| Compound | Space group | Case | Functional | Remark | Result |
|---|---|---|---|---|---|
| *SiH2F2 → *SiHF2 + *H over Mo(111) | - | - | r2SCAN+rVV10//rev-vdW-DF2 | not checked against measurements | Δ_rE for separately adsorbed species -1.41 eV |
| gaseous GeCl3(acac) | - | name: (acetylacetonato)trichlorogermane | binary-encounter-Bethe (BEB) theory on Hartree-Fock orbitals with an ωB97M-V threshold | not checked against measurements | total ionization cross section at an incident electron energy of 70 eV 24.5 Å²; total ionization cross section at an incident electron energy of 100 eV 24.1 Å²; total ionization cross section at an incident electron energy of 200 eV 19.4 Å²; total ionization cross section at an incident electron energy of 500 eV 11.4 Å²; total ionization cross section at an incident electron energy of 1000 eV 6.94 Å² |
| [VF6]⁻ anion in water | - | singlet octahedral complex | B3LYP-D4/C-PCM with no outer waters | - | vanadium–fluorine bond length 1.785 Å |
| slab model of the monoclinic ZrO2 (-101) surface (P21/c, free-standing, 8 cation layers) | - | 2x1 slab supercell without adsorbates | r2SCAN+rVV10 | not checked against measurements; the k-mesh can miss a band edge | electron affinity from the bulk CBM, averaged over both surfaces 2.53 eV |
| O at an interstitial site in amorphous In-Ga-Zn oxide (In:Ga:Zn = 4:1:1 at. ratio) | - | at a site where it rests at charge 0 as a peroxide ion, with O bonded to Ga at 1.89 Å, In at 2.26 Å, and O bonded to Zn at 1.98 Å, In at 2.21 Å, Ga at 2.21 Å | DD-PBE0 | a learned potential made the glass; not checked against measurements, and a related check on crystals missed; one site in one model; includes a lasting rearrangement of the glass | (−2/0) thermodynamic transition level below the conduction band edge 1.39 eV; (−2/0) thermodynamic transition level above the valence band edge 1.73 eV |
| amorphous InGaZnO4 (cooled at 3 K/ps) | - | Ga atom (neighbours O at 1.84, 1.84 and 2.02 Å; nearest metal Zn at 2.78 Å; 2.04 Å from the defect) with the most spin in its sphere at an O vacancy (charge +1; the missing O was bonded to 1 In, 1 Ga and 2 Zn; nearest metals Zn at 1.9 Å, Ga at 2.0 Å, In at 2.5 Å, Zn at 2.9 Å and Ga at 3.7 Å) | DFT-r2SCAN | not checked against measurements; a learned potential made the glass; this method's Ga and In couplings were 30 to 70% too small in two measured radicals; the isotropic part lacks core polarization; this form is never the stable one in HSE06 | a_iso for ⁶⁹Ga 3026 MHz; ⁶⁹Ga hyperfine tensor eigenvalue closest to zero 2951 MHz; principal ⁶⁹Ga HFCC (middle in magnitude) 2954 MHz; principal ⁶⁹Ga hyperfine coupling constant of largest magnitude 3173 MHz |
| electron-induced dipolar dissociation of gaseous SnH3(NCO) into SnH3⁺ and NCO⁻ | - | - | CCSD(T)//ωB97X-D3(BJ) | not checked against measurements | thermodynamic threshold (T = 0 K) 7.98 eV |
| polar dissociation of gaseous TiCl3(OSiH3) under electron impact (negative ion: TiCl3⁻, positive ion: rearranged SiH3O⁺) | - | - | r2SCAN-D4//ωB97X-D3(BJ) | not checked against measurements | thermodynamic threshold (T = 0 K) 9.39 eV |
| a 5-atom Cu cluster on Cu(100) | - | lowest form found, unreacted with the surface | r2SCAN+rVV10 | this method missed its lab check; a larger cell may hold a lower, longer shape | cluster binding energy per atom vs. separated adatoms on the surface (positive = bound) 0.35 eV; energy cost of splitting off one atom as an isolated adatom 0.39 eV; energy per metal atom referenced to the bulk phase of the metal 0.38 eV; E_b/n relative to isolated gas-phase atoms (positive = bound) 3.76 eV; fragmentation energy, N → 3 + 2 atoms, both fragments adsorbed 0.56 eV |
| Bi substitutional at the Sn site of freestanding single-layer 1T-SnS2 | - | - | dielectric-dependent range-separated hybrid r2SCAN | - | equilibrium charge state at midgap 0.00 e; highest stable charge state 1 e; lower limit of the stable charge-state range -1 e |
| O vacancy with added 2 F near the interface of HfO2/SiO2 on Si0.75Ge0.25(001) strained to Si | - | on the amorphous SiO2 side, 0.1 Å from interface 1 between SiO2 and the top (001) face of Si0.75Ge0.25 | HISS | one site in one model; shallow levels aren't counted | sole stable charge state within the Si0.75Ge0.25 band gap 0.00 e |
| gaseous Sb(SH) | - | name: (sulfanyl)antimony | ωB97M-V without VV10//ωB97X-D3(BJ) | - | μ_tot 1.22 D |
| alpha-quartz silica | - | Pt_Si center, using elemental reference phases for the atomic chemical potentials | DFT-HSE06 | a hybrid suits this metal reservoir poorly; not checked against measurements | charge-state -4 formation energy (E_F at the VB maximum) 34.75 eV |
| bare W(110) | - | isopropoxodimethylaluminium adsorbed on a full inhibitor layer of butanethiol (bound by BuSH → C4H9* + S* + ½ H2; 2.7 per nm²), less one molecule per cell,, 1.48 nm² cell | transition-state theory on optB88-vdW//r2SCAN+rVV10 | not checked against measurements; with estimated vibrations | Arrhenius E_a for molecular desorption at 250 °C 2.16 eV; log10 of the molecular desorption rate constant in s⁻¹ at 150 °C -5.8; log10 of the molecular desorption rate constant in s⁻¹ at 250 °C -0.9; log10 of the molecular desorption rate constant in s⁻¹ at 350 °C 2.4 |
| t-phase ZrO2 (P42/nmc) with 6.25% Gd (cation-site basis) and 1.56% compensating O vacancies (O-site basis) | - | epitaxially strained to the (111) plane of the polar phase at -2% biaxial strain, in its own lowest-energy orientation, single Zr30Gd2O63 SQS | r2SCAN+rVV10 | not checked against measurements | mean high-frequency relative permittivity 5.03 |
| tetragonal P42/nmc phase of Hf0.5Zr0.5O2 with La on 6.25% of the cation sublattice, 1.56% of O sites vacant for charge compensation and a further 1.56% vacant without compensation | - | cell and ions relaxed to zero stress, single Hf15Zr15La2O62 SQS cell | DFT-HSE06 | not checked against measurements; the tetragonal cell is distorted, and is tetragonal only on average | short lattice constant of the pseudocubic cell 5.104 Å; median of the three pseudocubic lattice parameters 5.119 Å; longest pseudocubic axis 5.213 Å |
| cyclo-C(CHC)CCCHCHCH_ads at the Ru(10-11) surface | - | - | RPBE//rev-vdW-DF2 | the same calculation in rev-vdW-DF2 missed its lab check | formation energy referenced to gas-phase CH4 and H2 9.94 eV |
| Mg-for-Al and O-for-N co-substitution pair at the (21-30) 180° domain wall of wurtzite-structure AlN | - | IDB*-type boundary kinked every 2½ cells, advancing by displacement of its kinks, defect in the 0 charge state occupying (0.333, 0.667, 0) and (0.333, 0.667, -0.5) of the non-polar parent structure's cell, 82 Å² of wall per defect | r2SCAN+rVV10 | not checked against measurements | activation energy for the domain wall to step through the defect (easier direction) 0.509 eV; barrier to the wall stepping through the defect in the less favourable direction 0.808 eV; ΔE_barrier for the DW to pass the defect, overall, easier direction 1.220 eV; overall energy barrier for the domain wall to pass the defect, harder direction 1.619 eV; clean-wall barrier for an equal wall area 1.025 eV |
| the reaction Al(N(CH3)2)(iPr-amd)* → Al(N(CH3)2)* + iPr-amd* on Al-terminated θ-CuAl2(001) | - | iPr-amd: N,N'-diisopropylacetamidinate | RPBE//rev-vdW-DF2 | the surface itself rearranges; only an estimate, as no saddle converged | transition-state energy relative to the adsorbed reactant 1.63 eV |
| gaseous CdO | - | name: cadmium monoxide | ωB97M-V without VV10//ωB97X-D3(BJ) | spin-contaminated | μ_tot 3.22 D |
| wz-GaN:Zn,Zr with 8.33% Zn and 8.33% Zr as percentages of all cation sites | - | (0001) film, in-plane biaxial strain -2%, a single quasi-random Ga40Zn4Zr4N48 configuration | DFT-r2SCAN | not checked against measurements | lattice constant a 3.166 Å; unit-cell parameter c 5.271 Å |
| bare (-111) surface of monoclinic HfO2 | - | reaction HfCl3* → HfCl2* + Cl* (further dissociation; following HfCl4 → HfCl3* + Cl*; the grafted Hf is bonded to two O of the surface), in-plane supercell area 1.31 nm² | RPBE//r2SCAN+rVV10 | not checked against measurements; the initial surface has a lower form | energy of reaction 0.70 eV; energy of reaction to the product, lowest-energy site found 0.26 eV |
| Rb + Lu system (two neutral atoms in free space) | - | lowest state found, E(AB) − E(A) − E(B) | scalar-relativistic LDA | not checked against measurements | two-body interaction energy at 1.4 Å separation 42.75 eV; two-body interaction energy at 1.5 Å separation 29.66 eV; two-body interaction energy at 1.6 Å separation 20.72 eV; two-body interaction energy at 1.8 Å separation 10.22 eV; two-body interaction energy at 2 Å separation 5.104 eV; two-body interaction energy at 2.2 Å separation 2.562 eV |
| scandium trialuminide | Pm-3m, #221 | Al-site Hf at the (111) superlattice intrinsic stacking fault, 1/3[-1-12] translation across the fault plane | RPBE on r2SCAN geometries | not checked against measurements | segregation energy at the site closest to the fault plane (negative = bound) -0.105 eV; E_seg at the most stable site near the fault, negative for binding -0.195 eV |
| adsorbed CH2CCH on Si-terminated CoSi2(111) | - | - | rev-vdW-DF2 | - | Bader charge on the adsorbate (net) -1.95 e; ΔΦ_ads at an area of 1.12 nm² per adsorbate -0.34 eV; ω_max of the adsorbate (harmonic) 3031 cm^-1 |
| the gas-phase insertion Zn(CH3)2 + SiF2 → Zn(SiF2CH3)(CH3) | - | - | ωB97X-D3(BJ) | - | Δ_rS(298 K, 1 bar) -146.9 J/(mol K); ΔZPE_rxn 9.7 kJ mol⁻¹ |
| the gas-phase dissociative ionization e⁻ + CHF2Br → CHF2 + Br⁺ + 2 e⁻ | - | - | ωB97M-V//ωB97X-D3(BJ) | - | thermodynamic threshold (T = 0 K) 14.63 eV |
| otherwise H-covered GaN(0001), with one Si atom in the nearest like top site that isn't bonded to the site | - | reaction CH3* + H* → CH4(g) (recombinative desorption) at two neighbouring top atoms (Ga-CH3 and Ga-H), H on three top atoms in four, 1.05 nm² cell | RPBE//r2SCAN+rVV10 | not checked against measurements | surface reaction energy excluding product desorption 1.83 eV |
| the gas-phase dissociative electron attachment e⁻ + Ga(OH)2 → Ga(OH) + OH⁻ | - | - | PBE0-D3(BJ)//ωB97X-D3(BJ) | not checked against measurements | thermodynamic threshold (T = 0 K) 0.56 eV |
| Ga on As's site near the interface of pseudomorphic Al0.25Ga0.75As on GaAs(001) | - | Al0.25Ga0.75As side of interface 1, d = 4.9 Å, NN = 1 Al + 3 Ga | DFT-HSE06 | one site in one model; this method missed its lab check | isotropic part of the 69Ga hyperfine tensor at the atom with the largest spin, charge state +1 -93.3 MHz |
| gas-phase reaction HN(CH3)2 + Si(OH)(OSiH3)3 → H2O + Si(OSiH3)3(N(CH3)2) | - | second reactant: a molecular model of a lone silanol; surface modeled: silica | ωB97X-D3(BJ) | - | H–N bond distance (reacting bond, first reactant) 1.01 Å; MBO(H–N) for the reacting bond in the first reactant 0.98; length of the reacting Si–O bond in the second reactant 1.63 Å; Mayer bond order of the reacting Si-O bond in the second reactant 1.34; Hirshfeld charge of the reacting Si atom in the second reactant 0.61 e |
| gaseous Mo(PF3)6 | - | - | ωB97M-V//PBE0-D3(BJ) | - | ground-state multiplicity 1 |